Calculated properties

With PET-MAD-S 1.6 (machine-learned potential), we obtain for Al2B2P3Sb in R3m a lowest optical phonon at the zone centre (negative if imaginary) of 77.52 cm⁻¹. With AM05, we obtain for ScZrP2 in P4/mmm a density of states within about 0.2 eV of the Fermi level of 0.350 states/eV per atom and a mean Fermi velocity of 6.891 10⁵ m/s. With DFT (r2SCAN), we obtain for PtRu5CoW5 in Imm2 (using the Nb5CoRu5Pt cell parameters) a mean distance to the nearest neighbour of 2.590 Å and a mean distance from the W site to its first shell of neighbours of 2.758 Å. Calculations on Ni2Co2RuSi10 in R3m (at p = 3 GPa) with DFT (PBEsol) yield a volume of 12.9 Å³ per atom.